DFT results

Q: What does HSEsol give for YAl31Sb16P16 [C2, no. 5]?
A: The total magnetic moment per atom is 0.00 μB per atom.